When AuSc2GeTe5 (P2/m) is calculated with r2SCAN+rVV10, the volume per atom is 30.6 Å3/atom.